According to MS1, AgHF2 (P63/mmc) (+2.4% biaxial strain in the (0001) plane, other dimensions held) has a computed electronic band gap of 1.98 eV.
According to PET-OMat-S (machine-learned potential), PtAg<sub>2</sub>Sr (Cmcm) has a heat of formation of -0.36 eV per atom.
At the r²SCAN level, AlIn<sub>4</sub>P<sub>3</sub>Sb<sub>2</sub> (Imm2) (pressure: 8 GPa) shows an atomic volume of 25.3 A^3/atom.
At the PBEsol+DMFT level, MnCo (P3m1) ((10-10) plane strained biaxially by +2.4%) shows a largest persistent d-electron local moment in the paramagnet of 0.672 μB, a maximum instantaneous local moment of a d shell of 2.157 μB and a quasiparticle mass enhancement 1/Z of 1.770.
According to HSEsol, TiCa<sub>2</sub>Se<sub>4</sub> (Cmmm) has a photon energy at which the absorption coefficient reaches 10 μm⁻¹ of 1.849 eV, a power reflection coefficient at 589 nm of 28.12 %, a refractive index n (λ = 589 nm) of 3.095, an optical constant k at λ = 589 nm of 0.674, a refractive index n (λ = 193 nm) of 2.211 and an optical constant k at λ = 193 nm of 1.411.
At the HSE06+D3 level, C<sub>4</sub>H<sub>3</sub>N<sub>3</sub> (Pc) (+4.5% axial strain along [001] at fixed cross-section) shows a nearest-neighbor distance averaged over all atoms of 1.136 Å, a shortest H–X distance (X in the first shell) of 1.022 Å and a longest center-to-vertex distance in the H coordination polyhedron of 1.078 Å.
According to AM05, AlAuPd<sub>2</sub> (P4/mmm) has a C13 of 155.4 GPa, a C33 of 195.1 GPa, a C44 of 85.44 GPa, a Poisson's ratio (Voigt–Reuss–Hill average) of 0.361, a longitudinal wave velocity of the polycrystalline aggregate of 4.417 km s⁻¹ and a polycrystalline shear wave velocity of 2.062 km s⁻¹.
According to SevenNet-0 (machine-learned potential), Fe<sub>2</sub>SrSe<sub>4</sub> (I4/m) has a heat of formation of -0.69 eV per atom.
According to PBEsol, YbNiIn5 (P4/mmm) (remark: doubtful) has a density of states within about 0.2 eV of the Fermi energy of 0.369 states/eV per atom.
According to HSE06, Ag<sub>3</sub>Ni (P6<sub>3</sub>/mmc) (remark: doubtful: it includes the strain energy of another functional's geometry) has a heat of formation of 0.23 eV per atom.
At the r²SCAN+D3(BJ)-ATM level, C<sub>4</sub>H<sub>12</sub>F<sub>4</sub>O<sub>2</sub>Se<sub>2</sub>Sn<sub>2</sub> (P-1) (pressure: 0.5 GPa) shows a directional harmonic mean hole mass ⟨1/m<sub>h</sub>*⟩⁻¹ of 2.183 mₑ.
At the PBEsol+SOC level, Al<sub>3</sub>Zn<sub>3</sub>Mn<sub>2</sub> (Pmmm) shows a total magnetic moment per atom of 0.61 μ_B/atom.
According to r²SCAN, Pd3In2Sn3 (R-3m) (at 10 GPa) has a density of states within about 0.2 eV of the Fermi energy of 0.335 states/eV per atom.
According to GW (G0W0 from HSE06), In<sub>2</sub>CN<sub>2</sub>O<sub>2</sub> (P6<sub>3</sub>/mmc) has a computed minimum direct band gap of 4.010 eV.
According to PBEsol, Co<sub>2</sub>Ag<sub>2</sub>TeO<sub>6</sub> (C2/m) has a density of states within about 0.4 eV of the Fermi energy of 0.542 states/eV per atom, a spin polarisation near the Fermi level of -67.72 % and a max. atomic spin moment m<sub>s</sub> of 2.539 μB.
According to HSE06+D3, WMo2S2Se4 (Cm) (-2.4% biaxial strain in the (001) plane) has an a of 15.56 Å, a lattice parameter b of 3.148 Å, a length of lattice vector c of 7.524 Å, a mass density of 7.419 g/cm3, a nearest-neighbor distance averaged over all atoms of 2.441 Å and a shortest Se–X distance (X in the first shell) of 2.485 Å.
According to WC, Bi<sub>2</sub>InAu<sub>2</sub>Ag (P-4m2) (remark: without LO-TO splitting) has a highest Γ-point phonon frequency of 137 cm-1.
At the MACE-MPA-0 (machine-learned potential) level, Ta<sub>3</sub>NaK<sub>2</sub>O<sub>9</sub> (P-3m1) shows an atomic volume of 12.9 A^3/atom.
According to r²SCAN, Co<sub>3</sub>Pt<sub>2</sub>Si<sub>4</sub> (P3m1) has a density of states within about 0.2 eV of the Fermi energy of 0.548 states/eV per atom.
At the MACE-MPA-0 (machine-learned potential) level, Al<sub>6</sub>CuAg<sub>3</sub> (P3m1) shows a C44 of 19.41 GPa, a Poisson's ratio (Voigt–Reuss–Hill average) of 0.423, a longitudinal wave velocity of the polycrystalline aggregate of 4.192 km s⁻¹, a polycrystalline shear wave velocity of 1.535 km s⁻¹ and an elastic-constant Debye temperature T<sub>D</sub> of 199.9 K.
At the LDA level, C15 PbAu<sub>2</sub> ((001) plane strained biaxially by -1%) shows a strain energy of 1.960 meV per atom and a direction-averaged in-plane stress σ<sub>ip</sub> (positive for tension) of -1.510 GPa.
At the PBEsol level, Ga<sub>2</sub>ZnCuRh<sub>4</sub> (P4/mmm) (ordered, space group P4/mmm, 100% unlike pairs) shows an atomic volume of 13.2 A^3/atom.
At the HSE12 level, Mg2Hg2SSe3 (P3m1) shows a computed electronic band gap of 1.27 eV.
At the HSE06+D3 level, C<sub>6</sub>H<sub>5</sub>NO<sub>3</sub> (P2<sub>1</sub>/m) shows a shortest C–X distance (X in the first shell) of 1.078 Å and a longest center-to-vertex distance in the C coordination polyhedron of 1.498 Å.
At the r²SCAN level, rhombohedral LaGaO3 (R-3c) shows a heat of formation of -3.02 eV per atom.
According to HSE06, wolframite-type gallium tantalate ((001)-plane biaxial strain: +3%, cell clamped out of plane) has a conduction-band effective mass of 0.86 mₑ.
According to PBEsol, a sheet of NpSO5 (+2.4% biaxial strain in its plane) has a total magnetic moment per atom of 0.14 μ_B/atom.
According to vdW-DF-cx, SnMg<sub>6</sub>O<sub>8</sub> (Fm-3m) has a G<sub>VRH</sub> of 97.65 GPa, a Hill-averaged Young's modulus of 233.5 GPa, a C11 of 231.1 GPa, a C12 of 76.08 GPa and a C44 of 114.0 GPa.
According to GAM, ZnCd<sub>2</sub>MgTe<sub>4</sub> (P-42m) has a computed electronic band gap of 0.92 eV.
According to r²SCAN50, Pb<sub>2</sub>Ge<sub>3</sub>Se<sub>5</sub> (R-3m) has a computed electronic band gap of 1.85 eV.
At the r²SCAN level, Pt<sub>5</sub>Co<sub>3</sub> (Pmm2) (constrained to the Co<sub>3</sub>Ni<sub>5</sub> lattice) shows a density of states within about 0.2 eV of the Fermi energy of 0.749 states/eV per atom, a spin polarisation near the Fermi level of -32.29 % and a max. atomic spin moment m<sub>s</sub> of 1.890 μB.
At the WC level, Nb2MoO8 (Cmm2) (-3.6% uniaxial strain along [010]) shows a computed minimum direct band gap of 1.944 eV.